WTiSi [Cmcm] was studied in MACE-MPA-0 (machine-learned potential), where its V/N equals 14.9 Å³ per atom.
Within PBE+D3(BJ), In$_{2}$CS [P3m1] (+1% biaxial strain in the (0001) plane) is found to have a V/N of 21.4 Å³ per atom.
Within r²SCAN+rVV10, CuBiTe$_{2}$ [R-3m] is found to have a calculated band gap of 0.00 eV.
Within DFT-PBE, ordered CeSn$_{0.5}$Si$_{0.5}$O$_{4}$ [I-4m2] is found to have a lowest optical phonon frequency at Γ (imaginary shown as negative) of 82.20 cm^-1.
Within DFT-PBE, AlNbO$_{4}$ [P-4m2] (at 20 GPa) (remark: doubtful) is found to have an orientationally averaged effective hole mass (harmonic average) of 1.097 m0.
ordered SnSe$_{0.5}$Te$_{0.5}$ [P4/mmm] (+0.75% biaxial strain in the (100) plane) was studied in DFT-PBEsol, where its elastic strain energy equals 0.967 meV per atom and its mean in-plane stress σ$_{∥}$ (positive = tensile) equals 0.726 GPa.
Within DFT-r2SCAN, La$_{2}$NiIn$_{5}$Ga$_{5}$ [I-4m2] (-0.8% biaxial strain in the (001) plane) is found to have a near-Fermi-level density of states (DOS, window half-width ≈ 0.4 eV) of 0.334 states/eV per atom.
Within MACE-MPA-0 (machine-learned potential), SrAl$_{2}$TiO$_{6}$ [P4/mmm] (on the lattice of SrAl2HfO6) is found to have a shear modulus (VRH average) of 97.48 GPa, an E$_{VRH}$ of 245.6 GPa, a stiffness matrix element C11 of 308.4 GPa, a stiffness matrix element C12 of 127.9 GPa, a stiffness matrix element C13 of 88.41 GPa and a stiffness matrix element C33 of 309.7 GPa.